## VCo3Be2 in Cmcm
r²SCAN results
bulk modulus: 230 GPa

## V3SnSb2 in P2_1/m, monoclinic
r²SCAN results
volume: 21.1 Å³/atom

## La2PdAg2Bi4 in P4/mmm, tetragonal
r²SCAN+rVV10 results
calculated density: 9.70 g cm⁻³
energy relative to competing phases: 231 meV per atom
atomization energy per atom: 3.72 eV per atom
DOS(E_F): 0.55 per eV per atom

## CoGaNbO6 in Pc, monoclinic
r²SCAN+U results
volume: 9.9 Å³/atom

## MgNH (magnesium imide) in P4/nmm, tetragonal, spin-restricted
r²SCAN results
calculated density: 1.92 g cm⁻³
atomization energy per atom: 3.66 eV per atom

## MoMn3AlAs4 in P4/m
r²SCAN+rVV10 results
E_form: -0.30 eV per atom

## MnPdAs in Pnma, orthorhombic
r²SCAN results
calculated density: 8.16 g cm⁻³
energy relative to competing phases: 30 meV per atom
atomization energy per atom: 3.83 eV per atom
DOS(E_F): 0.25 per eV per atom

## K3DyF6 in R3m, rhombohedral
HSE06 results
remark: 4f levels left out
calculated band gap E_g: 5.91 eV

## SrGaSn5 in R-3m, rhombohedral
r²SCAN results
magnetization M: 0.00 μB per atom

## Li5Cd2In2Bi5 in C2/m, (60-1) surface
r²SCAN+rVV10 results
surface energy σ: 0.34 J/m2

## AgBi3 in P3m1, trigonal
r²SCAN+rVV10 results
calculated band gap E_g: 0.00 eV

## Y2Zn2O5 in C2/c, monoclinic
r²SCAN results
calculated density: 5.03 g cm⁻³
energy relative to competing phases: 147 meV per atom
atomization energy per atom: 5.55 eV per atom